Computed values

At the r2SCAN+U level, β-VO(SO4) in Pnma (at 600 K) shows a frequency ω at which the normalized cumulative κL reaches 50% of 88 1/cm and a frequency ω at which the normalized cumulative κL reaches 90% of 927 1/cm.